Formula & Symmetry & Case & Method & Result \\
\hline
La2Rh4Ga3Al & P-4m2 & neutral Rh vacancy (site 3 of 3), 30-atom cell & hybrid DFT (HSE06) & electronic density of states near the Fermi level (within about 0.4 eV) 0.447 states/eV per atom \\
Fe4PtPd & F-43m & substitutional gold on the iron site (AuFe), 3.12% Au-doped & DFT (r2SCAN) & electronic density of states near the Fermi level (within about 0.4 eV) 0.495 states/eV per atom; spin polarization ratio near the Fermi energy -51.31 %; net spin magnetic moment per cell 92.95 μ_B; maximum local spin moment 2.988 μ_B \\